Computed values

crystal; system; method; remark; Bader charge of the attacked Y [e]; Bader charge of the leaving O [e]; Bader charge of the molecule's F [e]; Bader charge of the transferred H [e]
vitreous Y2O3; reaction Y-O + HF → Y-F + H-O of one molecule with one Y-O bond, at one 2.18 Å bond picked for a low product, with the attacked Y bonded to 6 O, and the leaving O to 3 Y at angles of 98° and 110° to the bond, in the product; r2SCAN+rVV10; "a learned potential made the glass; other bonds change too; the molecule falls apart with no barrier; the attacked bond doesn't fully break"; 2.21; -1.44; -0.85; 0.64